{"compound": "WNi6Rh2", "space_group": "C2/m", "method": "r²SCAN", "volume per atom [Å³/atom]": 11.9}